Simulation summary

* Co6Ir in R-3m: r2SCAN maximum local moment m_max 2.07 μB, saturation magnetization 1.79 T, magnitude of the spin polarization at the Fermi level 55 %, energy of the lowest non-ferromagnetic order relative to the ferromagnetic state 44 meV per magnetic atom
* NaFe4In5Mo6O32 in P1: r2SCAN+U mean atomic volume 11.7 Å3/atom
* HfTi2O5 in P2_1/c: HSE06 net magnetization 0.00 μB/atom
* Ni3AlH(211) in Pm-3m, spin-unpolarized: r2SCAN γ_surf 2.30 J/m^2
* Ge3WN6 in P3m1: r2SCAN formation energy -0.26 eV/atom
* Al6ON3 in P3m1: r2SCAN mean atomic volume 11.8 Å3/atom
* TaV3Cr2B4 in I4/m: r2SCAN maximum local moment m_max 0.68 μB, saturation magnetization 0.04 T, magnitude of the spin polarization at the Fermi level 36 %
* CuBeAlWN4 in I-4: r2SCAN net magnetization 0.00 μB/atom
* GeCF in P-3m1: r2SCAN+rVV10 calculated electronic band gap 1.82 eV
* GaAl2MoTe6 in C2: r2SCAN+rVV10 mean atomic volume 32.8 Å3/atom
* Mn2MoF7 in P21, (21-1) surface: r2SCAN+U (remark: may be polar) γ_surf 0.58 J/m^2
* Rh5Pt in Cmmm: r2SCAN+DMFT at 600 K with a fixed double counting, paramagnetic charge gap of the paramagnetic DMFT solution 0.0 eV, DMFT mass enhancement 1.20, Sommerfeld constant per formula unit calculated within DMFT 22.5 mJ/(mol K²), largest single-axis instantaneous local moment from dynamical mean-field theory 1.29 μB, maximum persistent local magnetic moment along one axis in the paramagnetic state (DMFT) 0.10 μB
* Li4Fe3CoAs4 in P-42m, (001) surface: r2SCAN γ_surf 0.41 J/m^2
* CuNiF8 in C2/c: r2SCAN maximum local moment m_max 0.52 μB, saturation magnetization 0.00 T, energy of the lowest non-ferromagnetic order relative to the ferromagnetic state -9 meV per magnetic atom
* SrHfSnS5 in Cmc21: r2SCAN density ρ 4.82 g/cm^3, energy relative to competing phases 59 meV atom⁻¹, crystal binding energy relative to isolated atoms 4.71 eV/atom
* P12O25 in P21/m: HSE06 calculated electronic band gap 6.61 eV
* Ta2Fe3Ga in R-3m: r2SCAN net magnetization 0.00 μB/atom
* Nb2V9SiB6 in P4/mcc: r2SCAN formation energy -0.67 eV/atom
* HfNb2Fe6Sn3 in Immm: r2SCAN calculated electronic band gap 0.00 eV
* InMoN2 in P6_3/mmc: r2SCAN net magnetization 0.00 μB/atom
* UNi2 in P6_3/mmc: r2SCAN (remark: the magnetic order is undecided) maximum local moment m_max 1.54 μB, saturation magnetization 0.00 T, magnitude of the spin polarization at the Fermi level 0.00 %, energy of the lowest non-ferromagnetic order relative to the ferromagnetic state -4 meV per magnetic atom [measured: saturation moment per atom 0.0433 μB (Laves phase, 5 K, from approach to saturation fit)]
* BeGa2SiN4 in Pmn21: r2SCAN mean atomic volume 9.8 Å3/atom
* LiZnIn3Bi4 in P-43m: HSE06 with spin-orbit coupling E_g (HSE06+SOC) 0.00 eV, E_inv (HSE06, negative for inverted bands) -1.63 eV
* LiI in P6_3/mmc: r2SCAN density ρ 4.10 g/cm^3, energy relative to competing phases 25 meV atom⁻¹, crystal binding energy relative to isolated atoms 2.78 eV/atom [measured: LiI (B1, Fm-3m): density 4.06 g/cm³; LiI (Fm-3m): cohesive energy 2.8 eV per atom (from formation heats)]